DFT results

compound & symmetry & system & method & remark & result \\
\hline
γ′-TiCo$_{3}$ & - & uniaxial ε_[111] = +1.5%, ε$_{⊥}$ = 0 & DFT (LDA) & - & average DOS within approximately ±0.2 eV of the Fermi level 1.491 states/eV per atom; average band velocity magnitude at E$_{F}$ 2.233 10⁵ m/s; maximum spin magnetic moment on a single atom 0.017 Bohr magnetons \\
C$_{10}$H$_{6}$O$_{2}$ & P$\bar{1}$ & - & HSE06+D3 & doubtful & hole eff. mass (directional harmonic avg.) 1.798 m0 \\
Ta$_{3}$Ni$_{4}$ & I4/mmm & - & MACE-MPA-0 (machine-learned potential) & - & elastic stiffness c44 89.29 GPa; ν (Hill average) 0.314; polycrystalline P-wave velocity 4.506 km/s; aggregate shear-wave velocity V$_{S}$ 2.347 km/s; Θ$_{D}$ (elastic) 324.3 K \\
Hf$_{2}$Cu$_{2}$GeSiSb$_{2}$ & P$\bar{4}$m2 & - & DFT-PBEsol & - & V/N 18 Å3/atom \\
PbZn$_{3}$S$_{2}$Se$_{2}$ & Cmm2 & - & MACE-MPA-0 (machine-learned potential) & - & E$_{form}$ -0.6 eV/atom \\
Fe3Co3Ni2 & Immm & - & DFT-HSE06 & - & average DOS within approximately ±0.2 eV of the Fermi level 0.198 states/eV per atom; spin polarization P close to the Fermi level 17.45 %; maximum spin magnetic moment on a single atom 3.342 Bohr magnetons \\
YGe3 & Cmcm & at 2 GPa & DFT-PBEsol & - & incompressibility 92 GPa \\
Co$_{3}$Pt$_{2}$Fe$_{3}$ & R$\bar{3}$m & - & MACE-MPA-0 (machine-learned potential) & - & V/N 13 Å3/atom \\
CoNi & Pm-3m & - & RPA@PBEsol & doubtful: it includes the strain energy of another functional's geometry & structural energy difference relative to the P4/mmm form 126.0 meV/atom \\
Pb$_{5}$MgSe$_{3}$Te$_{3}$ & P3m1 & - & DFT-PBEsol & - & V/N 30 Å3/atom \\
Cu$_{2}$HgSiS$_{2}$TeSe & P1 & -3% biaxial strain parallel to (001) & DFT-PBEsol & doubtful & hole eff. mass (directional harmonic avg.) 0.563 m0 \\
Zr$_{2}$W$_{2}$N$_{3}$ & C2/m & uniaxially strained by +0.8% along [100] & DFT-HSE06 & - & V/N 12 Å3/atom \\
Cd5SSeTe3 & R3m & +3% biaxial strain in the (0001) plane & DFT-PBEsol & doubtful: the gap is so narrow that the bands may be inverted & hole eff. mass (directional harmonic avg.) 0.146 m0 \\
Sc2Bi2Sb2Te9 & Cm & at 4 GPa & r2SCAN+D3(BJ) & - & largest Sc–ligand distance in the first coordination shell 2.964 Å; (V − V$_{0}$)/V$_{0}$ -9.316 % \\
CsRb$_{3}$Pd$_{2}$H$_{8}$ & P$\bar{4}$ & under an applied pressure of 2 GPa & DFT (LDA) & - & conduction-band effective mass 1.02 m0 \\
Ni3AgCuGa3 & Pmm2 & +0.75% biaxial strain in the (100) plane & PET-MAD-S 1.6 (machine-learned potential) & - & E(ε) − E(0) 0.834 meV/atom; average of the two in-plane principal stresses (tension taken as positive) 1.340 GPa \\